First-principles data

When ZrIrPtCu (Pmmm, #47) is calculated with r2SCAN, the interband ε2 (3 eV) is 29 and the interband ε2 (5 eV) is 9.3. When YHfAu6 (Pmm2, #25) is calculated with r2SCAN, the interband ε2 (3 eV) is 9.8 and the interband ε2 (5 eV) is 9.4.